DFT results

Crystal, Space group, Functional, Result
SnReS₃Se, P3m1, r2SCAN+D3(BJ), ρ 6.374 g/cm3; average nearest-neighbour interatomic distance 2.510 Å; lattice parameter a 3.453 Å; lattice parameter c 12.11 Å; ⟨d⟩ from the Sn site to its 6 NNs 2.569 Å
SnPb₂SiO₈, C2/m, DFT-r2SCAN, ρ 8.082 g/cm3; average nearest-neighbour interatomic distance 1.916 Å; lattice parameter a 9.337 Å; lattice parameter b 6.306 Å; lattice parameter c 4.810 Å; interaxial angle β in the conventional cell 90.44 °
Cs₂RbKF₄, P2/m, DFT-HSE06, ρ 3.962 g/cm3; average nearest-neighbour interatomic distance 2.847 Å; lattice parameter a 7.091 Å; lattice parameter b 4.095 Å; lattice parameter c 7.133 Å; interaxial angle β in the conventional cell 109.3 °
Mo₂VC, P6₃/mmc, DFT-r2SCAN, ρ 8.036 g/cm3; average nearest-neighbour interatomic distance 2.279 Å; lattice parameter a 2.984 Å; lattice parameter c 13.66 Å; ⟨d⟩ from the Mo site to its 3 NNs 2.107 Å